Computed values

When a Si atom (in C8H22N2Si; bonded to H and 2 N, and to 2 Ru of the surface) of reacted SiH2(NHtBu)2 (turned into C8H23N2Si (with H from the slab, on Ru)) on Ru(0001) surface with a monolayer of hydrogen adsorbed at fcc hollow sites (surface coverage 0.63 nm⁻²) is calculated with r2SCAN+rVV10 (remark: other products may be lower), the bond length Si-H is 1.66 Å, the shortest bond length Si-N is 1.72 Å, the longest bond length Si-N is 1.93 Å, the shortest bond length Si-Ru (to the surface) is 2.34 Å, the longest bond length Si-Ru (to the surface) is 2.43 Å and the height above the adsorbate-free surface's top heavy atom is 2.2 Å.
When the Si–H complex (Si_Y–Hᵢ) in cubic yttria (Ia-3, no. 206) (charge state 0, C3 symmetry) is calculated with RPBE at r2SCAN's lattice (remark: the structure may be metastable in r2SCAN), the bond length Si-H (at the defect) is 1.457 Å.
We ran HSE06 at r2SCAN's lattice on the Si–H complex (Si_B–Hᵢ) in boron nitride (F-43m, no. 216) (charge state 0, C_3v symmetry) and found that its bond length Si-H (at the defect) is 1.415 Å.
When a Si atom (in a molecule with no bond to the surface; bonded to H and 3 N) of intact adsorbed SiH(NMe2)3 on hydroxylated α-Al₂O₃(0001) termination with 15.3 μ-OH/nm² (surface coverage 0.73 nm⁻²) is calculated with r2SCAN+rVV10, the bond length Si-H is 1.50 Å, the shortest bond length Si-N is 1.70 Å, the longest bond length Si-N is 1.75 Å and the height above the adsorbate-free surface's top heavy atom is 3.8 Å.
We ran r2SCAN+rVV10 on a Si atom (bonded to H and 3 C, and to Hf of the surface) of intact adsorbed SiHMe3 on bare monoclinic-phase HfO₂ (001) substrate (surface coverage 0.95 nm⁻²) (remark: the surface is metastable, as it has a lower form; at best metastable, as a reacted form is lower) and found that its bond length Si-H is 1.54 Å, its shortest bond length Si-C is 1.85 Å, its longest bond length Si-C is 1.87 Å, its bond length Si-Hf (to the surface) is 3.25 Å and its height above the adsorbate-free surface's top heavy atom is 2.2 Å.